Calculated properties

Y3P2Te in P-3m1 by r²SCAN+rVV10 -> net magnetic moment 0.0 μB/atom
InAlO3 in P63/mmc by HSE -> net magnetic moment 0.0 μB/atom